Calculated properties

We ran DFT (PBE) on tetragonal KNiPS4 (P4_2/mnm, #136) (+1% (001) biaxial strain) (remark: doubtful) and found that its hole conductivity effective mass (directional harmonic mean) is 4.544 m0.

When orthorhombic Pb2BiTaO6 (Amm2, #38) (+2.4% (001) biaxial strain) is calculated with DFT (PBE), the hole conductivity effective mass (directional harmonic mean) is 0.626 m0, the energy relative to the unstrained structure is 6.686 meV/atom and the average in-plane stress (tensile positive) is 2.494 GPa.

We ran DFT (LDA) on trigonal Sc2Ge2Te5 (P-3m1, #164) and found that its hole conductivity effective mass (directional harmonic mean) is 0.528 m0, its polycrystalline shear modulus in the Voigt-Reuss-Hill approximation is 24.96 GPa, its polycrystalline Young's modulus (Hill) is 62.15 GPa, its elastic modulus C11 is 88.86 GPa and its elastic modulus C12 is 22.07 GPa.

When trigonal ordered Sc0.5Al0.5N (P3m1, #156) is calculated with DFT (r2SCAN) (remark: doubtful), the hole conductivity effective mass (directional harmonic mean) is 7.598 m0.

When beta-quartz silicon(IV) oxide (+1.6% (10-10) biaxial strain) is calculated with DFT (PBEsol) (remark: doubtful), the hole conductivity effective mass (directional harmonic mean) is 2.960 m0.

We ran GLLB-SC on monoclinic ordered Ga1.5Al0.5O3 (Cm, #8) (+1.5% axial strain in the [001] direction) and found that its hole conductivity effective mass (directional harmonic mean) is 3.687 m0.

We ran GLLB-SC on α-NaAlO2 (R-3m) (-2.4% biaxial strain in the (0001) plane) (remark: doubtful) and found that its hole conductivity effective mass (directional harmonic mean) is 1.181 m0.

We ran DFT (PBEsol) on tetragonal ordered MgS0.5Se0.5 (P4/mmm, #123) (+0.75% axial strain in the [110] direction) and found that its hole conductivity effective mass (directional harmonic mean) is 0.405 m0, its energy relative to the unstrained structure is 0.381 meV/atom and its axial stress under uniaxial loading (tensile positive) is 0.881 GPa.

When K3Mo2O7I (P63/mmc) (on the lattice of K3Mo2O7Br) is calculated with AM05, the hole conductivity effective mass (directional harmonic mean) is 5.573 m0.

We ran DFT (r2SCAN) on HfSiC2 (P3m1) (on the lattice of TiSiC2) and found that its hole conductivity effective mass (directional harmonic mean) is 1.847 m0.

We ran BLYP on orthorhombic YScAlN3 (Imm2, #44) (at p = 8 GPa) and found that its hole conductivity effective mass (directional harmonic mean) is 0.403 m0.

We ran WC on Pb2SbCl (P3m1) and found that its hole conductivity effective mass (directional harmonic mean) is 1.089 m0.

When trigonal MgZnPI (P3m1, #156) (at p = 8 GPa) is calculated with DFT (r2SCAN), the hole conductivity effective mass (directional harmonic mean) is 0.645 m0.

When C40 chromium disilicide is calculated with revPBE, the hole conductivity effective mass (directional harmonic mean) is 1.092 m0. In experiments on it, the hole mass is 3.2 m_e (C40, density-of-states).

We ran SCAN on trigonal ordered Sc0.5In0.5N (P3m1, #156) (remark: doubtful) and found that its hole conductivity effective mass (directional harmonic mean) is 1.203 m0.

When monoclinic HfGe2TiO8 (C2/m, #12) is calculated with GLLB-SC, the hole conductivity effective mass (directional harmonic mean) is 2.841 m0.

We ran DFT (PBE) on GeSi3O8 (C2/m) (-3% biaxial strain in the (100) plane) and found that its hole conductivity effective mass (directional harmonic mean) is 1.520 m0 and its average in-plane stress (tensile positive) is -15.94 GPa.

We ran PBE+D3(BJ) on monoclinic HfCl4 (hafnium(IV) chloride) (P2/c, #13) (-3% strain along the [001] axis, no transverse cell relaxation) (remark: doubtful) and found that its hole conductivity effective mass (directional harmonic mean) is 1.570 m0.

When ZB indium monophosphide (+2% axial strain in the [111] direction) is calculated with r2SCAN+rVV10, the hole conductivity effective mass (directional harmonic mean) is 0.164 m0. Experiment gives unstrained InP (F-43m) a hole mass of 0.4 m_e (averaged).

When famatinite Ga0.75Al0.25As (+3% strain along the [100] axis, no transverse cell relaxation) is calculated with rev-vdW-DF2, the hole conductivity effective mass (directional harmonic mean) is 0.070 m0.

When Al3GaP4 (P-43m) (+0.8% biaxial strain in the (111) plane) is calculated with DFT (PBEsol), the hole conductivity effective mass (directional harmonic mean) is 0.305 m0.

When Cs2LiInCl4 (P4mm) is calculated with DFT (PBEsol), the hole conductivity effective mass (directional harmonic mean) is 2.871 m0.

When Y2ScAlO6 (R-3) is calculated with DFT (PBEsol), the hole conductivity effective mass (directional harmonic mean) is 0.969 m0.

When WSSe (Cm) (+1.5% uniaxial strain along [010]) is calculated with GLLB-SC, the hole conductivity effective mass (directional harmonic mean) is 0.735 m0.